Calculations on the initial uptake of Hf(NO3)4 after the inhibitor acetylacetone (enol) (100 Pa; a full layer wherever it stays) on bare W(110) versus amorphous SiO2 with 4.1 OH per nm² (precursor at 10 Pa) with transition-state theory on r2SCAN+rVV10 (no better than guessing on published processes) (remark: this method missed its lab check on sticking probabilities; first steps on ideal surfaces, not a film's selectivity; one patch of a glass that a learned potential made; the limits are for a further step that takes 1 s or no time; the slab has a lower form; this approach missed its lab check on selectivity; uptake on W(110) may be too high) yield a lower limit of log10 of the uptake rate on W(110) over that on SiO2 (150 °C) of 0.0 and a upper limit of log10 of the uptake rate on W(110) over that on SiO2 (150 °C) of 1.8.